YScTa2O8 [C2] by GGA-PBE → atomic volume 11.9 Å3/atom